Computed values

[HISS] N on O's site near the interface of amorphous Al2O3 on amorphous InGaZnO4, 0.4 Å into the amorphous Al2O3 from interface 2, at a site bonded to 2 Al + 2 In (remark: one site in one model; a metastable level in HSE06; includes a wider rearrangement of the stack; the same calculation in HSE06 missed its lab check): (+2/+1) charge transition level above the VBM of amorphous InGaZnO4 = 2.91 eV, (+1/0) charge transition level above the VBM of amorphous InGaZnO4 = 2.54 eV
[HISS] interstitial Ga near the interface of amorphous SiO2 on amorphous InGaZnO4 (model 2), 2.3 Å into the amorphous SiO2 from interface 2, bonded to 4 O at charge +3, bonded to 1 O at charge +1 (remark: one site in one model; a metastable level in HSE06; not converged with the cell's size; its depth differs with its charge; the same calculation in HSE06 missed its lab check): (+3/+2) charge transition level above the VBM of amorphous InGaZnO4 = 3.40 eV